Simulation summary

rev-vdW-DF2 gives B2 ruthenium monoaluminide (space group Pm-3m) (-4.5% [111] uniaxial strain) (remark: without LO-TO splitting) a highest optical phonon frequency at Γ of 381 cm⁻¹. DFT (r2SCAN) predicts that Hg2ZnSeTe2 (space group Imm2) (-2.4% uniaxial strain along [100]) (remark: without LO-TO splitting) has a highest optical phonon frequency at Γ of 182 cm⁻¹.